Simulation summary

Task: estimate the r2SCAN result for orthorhombic AgCNS (Pnnm) (+1% biaxial strain in the (001) plane).
Answer: average electron effective mass 0.83 m0

Task: estimate the LDA result for Li3SbO4 (I4/mmm).
Answer: average electron effective mass 0.60 m0

Task: estimate the HSE06 result for Sr₃AsClBr₂ (P4/mmm) (+1% biaxial strain in the (001) plane).
Answer: unit-cell parameter a 6.237 Å, cell parameter along the c axis 6.267 Å, density 3.631 g/cm³, average nearest-neighbor distance 3.118 Å, min. Cl–1NN distance 3.118 Å and maximum distance from Cl to its first-shell neighbors 3.118 Å

Task: estimate the vdW-DF-cx result for Ba2SrIrO6 (Fm-3m).
Answer: magnetization M 0.26 μ_B/atom

Task: estimate the AM05 result for half-Heusler ZrPtPb.
Answer: volume 22.2 Å^3/atom

Task: estimate the HSEsol+SOC result for CaZrPb₂O₆ (F4̄3m).
Answer: calculated minimum vertical band gap 3.816 eV and 50th-percentile optical transition energy 7.423 eV

Q: What does AM05 give for W₃Ru₄Ti (I4/mmm)?
A: The DOS within ~0.2 eV of E_F is 0.841 states/eV per atom.

Q: What does N12 give for TiCoIrAg (P4₂22)?
A: The magnetization M is 0.18 μ_B/atom.